First-principles data

formula & space group & system & functional & remark & result \\
\hline
CaCo2As2 & I4/mmm & - & r2SCAN & - & formation energy -0.61 eV per atom \\
cubic Sr$_3$NiO$_4$ & Pm$\bar{3}$m, No. 221 & - & PBEsol & not the ground state & bulk modulus 102 GPa \\
cubic Rb$_2$ZnHgF$_6$ & Fm$\bar{3}$m, No. 225 & - & rMS-RPBEl & doubtful & hole mass (harmonic mean over directions) 1.003 m_e \\
beta-PbO & Pbcm, No. 57 & at 4 GPa & LDA & - & mean electron effective mass 0.26 electron masses \\
orthorhombic Ru$_3$Cu & Pmm2, No. 25 & - & MACE-MPA-0 (machine-learned potential) & - & bulk modulus 271 GPa \\
tetragonal Co$_4$Pd & I4/mmm, No. 139 & -1.5% biaxial strain in the (100) plane & PBEsol & - & volume 11.2 Å³ per atom \\
Ru2FeNiAl4 & P4mm & - & PET-OMat-S (machine-learned potential) & - & bulk modulus 171 GPa \\
Pt3PdSe8 & R-3m & - & GFN1-xTB (tight binding) & - & theoretical band gap 0.00 eV \\